Simulation summary

compound, method, remark, log10 of the upper limit to the high-pressure-limit rate constant (s⁻¹) at 200 °C, log10 of the upper limit to the high-pressure-limit rate constant (s⁻¹) at 300 °C, log10 of the upper limit to the high-pressure-limit rate constant (s⁻¹) at 400 °C
gas-phase reaction Mn(MeCp)2 → Mn(MeCp) + MeCp, a collision-limit estimate on PBE0-D3(BJ), not checked against measurements; a ground state's spin is unsure, -5.4, -0.6, 2.8